When ordered Na$_{0.75}$Li$_{0.25}$H$_{3}$Si$_{2}$O$_{6}$ (space group P1, no. 1) is calculated with r²SCAN (remark: doubtful: a label or description may not fit the structure that was computed), the avg. distance from Li to its 5 NNs is 2.158 angstrom.